Calculated properties

Crystal & Case & Functional & Remark & Result \\
\hline
gas-phase dissociative electron attachment e⁻ + TeMe(SiH3) → Te(SiH3) + CH3⁻ & - & r2SCAN-D4//ωB97X-D3(BJ) & not checked against measurements & thermochemical threshold E_th(0 K) 2.14 eV \\
aqueous cleavage of the In-O bond of In(OH)2(H2O)-OSn(OH)3 (a cluster model of an oxide of In, Ga, Zn or Sn, such as IGZO or ITO) by oxalic acid & 3 additional explicit water molecules, 1 M etchant, pathway in which the metal first binds the incoming group & PBE0-D3(BJ)/SMD//B3LYP-D4 & this method missed its lab check; no saddle was found, so a constrained structure stands in for it; includes the metal's uptake of water; the metal may hold too few waters; forms with a further bridge, which can be much lower, were left out & ΔG(separated reactants → transition state 2) for forming the In–O bond at 25 °C -14.3 kJ/mol \\
reaction of ZnCl2 with HCOOH to form Zn(HCOO)Cl and HCl in the gas phase & - & ωB97X-D3(BJ) & - & entropy of reaction at 298 K and 1 bar -9.2 J/(mol K); zero-point vibrational energy contribution to the heat of reaction -12.1 kJ/mol \\
Ge dangling bond with two Ge and one O back bonds near the Ge(001)/SiO2 interface & 0.6 Å into the Ge from interface 1, total charge 0, reaction: Ge• + H2 → Ge-H + H & r2SCAN+rVV10 & one path at one site in one model; the released atom ends up bonded, not free; not checked against measurements & ΔE‡ (forward) 0.83 eV \\